r2SCAN on r2SCAN+rVV10 geometries run on x = 1.75 composition of a-SiOₓ modeled by Si40O70, reaction Si-O + HF → Si-F + H-O of one molecule with one Si-O bond, one bond chosen as representative, 1.62 Å long, coordination 4 O at the attacked Si and 2 Si at the leaving O, angle at that O 125° (remark: barely checked against measurements; the glass is a bond-switching model; probably about 0.2 eV too low, to judge by coupled cluster on molecules; the attacked bond doesn't fully break) finished: energy of the activated complex relative to the free gas and the bare glass = 0.99 eV, transition-state energy above the molecule's lowest state beside the bond = 1.33 eV
r2SCAN+rVV10 run on clean (0001) surface of ruthenium, reaction Ru(tmm)(CO)3 → Ru(tmm)(CO)2* + CO* (Ru(tmm)(CO)3 = tricarbonyl(trimethylenemethane)ruthenium) at a full inhibitor layer of pentanenitrile (bound by BuCN → C5H8N* + ½ H2; 2.5 per nm²), surface cell area 1.57 nm² (remark: not checked against measurements; from a constrained structure, not a true saddle; the inhibitors move aside, over an unknown barrier; the top may be a constrained point on the way into the layer) finished: transition-state energy referenced to the reactants at infinite separation = 0.13 eV, TS energy on the inhibited surface relative to that on the uninhibited surface, each at its best site = 4.06 eV
optB88-vdW//r2SCAN+rVV10 run on β-Si3N4(0001) surface terminated with 6.0 OH nm⁻² and 6.0 NH nm⁻², reaction O-[C3H9Si]* + MoO2Cl2 → O-MoOCl2(O[C3H9Si])* at a full inhibitor layer of (dimethylamino)trimethylsilane (bound by SiMe3(NMe2) + H* → SiC3H9* + C2H7N; 2.0 per nm²), less one molecule per cell,, surface cell area 1.50 nm² (remark: not checked against measurements; an unconfirmed saddle; the slab has a lower form) finished: transition-state energy referenced to the reactants at infinite separation = 1.79 eV, activation energy Ea referenced to the adsorbed state = 2.56 eV
HSE06-D3(BJ)//r2SCAN+rVV10 run on a-TiO2 (4.1 OH/nm²), reaction O-H* + Hf(NMe2)4 → O-Hf(NMe2)3* + HNMe2 (Hf(NMe2)4 = tetrakis(dimethylamido)hafnium) at a full inhibitor layer of butylphosphonic acid (bound by BuPO3H2 + OH* → PC4H10O3* + H2O; 3.4 per nm²), less one molecule per cell,, surface cell area 1.46 nm² (remark: not checked against measurements; an unconfirmed saddle; one patch of a glass that a learned potential made; the reference layer relaxed to a lower form) finished: transition-state energy referenced to the reactants at infinite separation = 0.21 eV, activation energy Ea referenced to the adsorbed state = 0.91 eV, TS energy on the inhibited surface relative to that on the uninhibited surface, each at its best site = 2.54 eV